* AgBS2 (I-42d, tetragonal): DFT-r2SCAN highest phonon frequency 688 cm-1, highest longitudinal phonon frequency at gamma 681 cm-1, mean phonon frequency 303 cm-1, Debye temperature of the mean phonon frequency 580 K, widest phonon gap 83 cm-1, zero point energy 56.3 meV/atom
* Ho(OH)3 (P63/m, hexagonal): DFT-HSE06 electronic permittivity 3.03, refractive index 1.74, birefringence 0.048, reflectance below the gap 0.073, electronic polarisability 5.67 Å³ per formula unit
* Ca2CdP2 (Cmc21): DFT-r2SCAN spontaneous polarisation 14.2 μC/cm², switching barrier upper bound 82.7 meV/atom, polar well depth upper bound 82.7 meV/atom, ideal switching field upper bound 66.3 MV/cm, non-polar reference's energy above the crystal 82.7 meV/atom
* Pr2O2(CN2) (P-3m1, trigonal), at T = 300 K: DFT-r2SCAN median speed (heat carriers along the best direction) 2.2 km/s, median lifetime (heat carriers along the best direction) 9.8 ps